PBEsol on r²SCAN+rVV10 geometries run on free-standing Hf0.5Zr0.5O2 slab (parent phase: polar orthorhombic Pca21, orientation: (001), cation layers: 6), polar axis c, Hf and Zr in alternate planes, 1×2 cell, with 2 × (OH⁻ added on the positive face and H⁺ added on the negative face), doped with 1 N for O and 1 F for O per 53 Å² cell, dopants in the middle layers (remark: not checked against measurements) finished: N substitution energy, HF and NH3 consumed and H2O produced = 1.661 eV per N